## ordered Mo0.5W0.5O3 (space group P4mm), biaxial ε∥ = +1.5%, (001) plane
PBEsol results
total energy per atom referenced to zero strain: 8.151 meV per atom
mean in-plane stress σ∥ (positive = tensile): 6.501 GPa

## Zn2PBr, ultrathin sheet, uniaxial Δa/a0 = +0.75%, with a the shortest lattice vector
PBEsol results
total energy per atom referenced to zero strain: 0.267 meV per atom
σ2D (uniaxial, tensile positive): 0.405 N/m

## ScGa3O6 (scandium gallium oxide) (space group Cm), biaxial ε∥ = +1%, (001) plane
PET-OMAD-S (machine-learned potential) results
total energy per atom referenced to zero strain: 1.263 meV per atom
mean in-plane stress σ∥ (positive = tensile): 1.846 GPa

## Al4PAs3 (space group Amm2), +5.4% shear strain between [001] and [010]
MACE-MPA-0 (machine-learned potential) results
total energy per atom referenced to zero strain: 10.38 meV per atom
τ: 2.706 GPa

## Si4GeC2Sn (space group Pm), (100) in-plane biaxial strain of +4.5%, no out-of-plane cell relaxation
SevenNet-0 (machine-learned potential) results
total energy per atom referenced to zero strain: 33.71 meV per atom
mean in-plane stress σ∥ (positive = tensile): 6.628 GPa

## Ga3Al3As5Sb (space group P3m1), (0001) in-plane biaxial strain of +2%, no out-of-plane cell relaxation
r2SCAN results
total energy per atom referenced to zero strain: 9.996 meV per atom
mean in-plane stress σ∥ (positive = tensile): 3.214 GPa

## In2GaP3 (indium gallium phosphide) (space group P3m1), sheared by +2.4% between the [1-100] and [11-20] axes
GFN1-xTB (tight binding) results
total energy per atom referenced to zero strain: 1.387 meV per atom
τ: 0.755 GPa

## Ba2PdO3 (barium palladium oxide) (space group Immm), biaxial ε∥ = -1.5%, (001) plane
r2SCAN results
total energy per atom referenced to zero strain: 5.721 meV per atom
mean in-plane stress σ∥ (positive = tensile): -3.355 GPa

## Li8GeO6 (space group R-3), +1.6% biaxial strain in the (0001) plane
PET-OMat-S+D3(BJ) (machine-learned potential) results
total energy per atom referenced to zero strain: 2.928 meV per atom
mean in-plane stress σ∥ (positive = tensile): 3.637 GPa

## CuAlCl4 (copper aluminum chloride) (space group P2/m), [100] axis strained by +2.4%, remaining dimensions unchanged
PET-OMat-S+D3(BJ) (machine-learned potential) results
total energy per atom referenced to zero strain: 0.875 meV per atom
stress along the uniaxial loading direction (positive for tension): 0.517 GPa

## rutile TiO2, (001) in-plane biaxial strain of -3%, no out-of-plane cell relaxation
Buckingham (force field) results
total energy per atom referenced to zero strain: 34.61 meV per atom
mean in-plane stress σ∥ (positive = tensile): -19.75 GPa

## thortveitite-type Mg2As2O7 (space group C2/m), biaxial ε∥ = +3%, (010) plane
PBE results
total energy per atom referenced to zero strain: 11.18 meV per atom
mean in-plane stress σ∥ (positive = tensile): 4.811 GPa